First-principles data

| Formula | Symmetry | Method | Surface formation energy [J/m²] |
|---|---|---|---|
| Bi$_{2}$Sb (031) surface | Pmma, no. 51 | r²SCAN+rVV10 | 0.41 |